Simulation summary

1. a free-standing (001) film of 6 cation layers cut from antipolar orthorhombic (Pbca) Hf0.5Zr0.5O2, indexed on a 10.0 × 5.2 × 5.1 Å cell, Hf and Zr in alternate planes, with 2 × (O replaced by 2 F) on each face per 53 Å² cell: r2SCAN+rVV10 (remark: not checked against measurements) surface energy (mean of both faces, relative to the crystal and free HF and H2O at 0 K) 0.16 J m-2, relative energy (references: monoclinic P21/c bulk, free HF and free H₂O, 0 K) 64.8 meV per cation, parent bulk phase energy with the monoclinic (P21/c) bulk set to zero 22.0 meV per cation, absolute electrostatic potential energy difference between the vacuum regions on either side of the slab 0.01 eV
2. cobalt (Co) (Fm3̄m, cubic), (5 1̄ 1) face, unreconstructed, vicinal to (100): LDA on rescaled PBEsol geometries (remark: not checked against measurements) surface energy 3.34 J m-2